Computed values

* BaFe2TeO6 (Cmc21): DFT (r2SCAN) calculated direct band gap 2.03 eV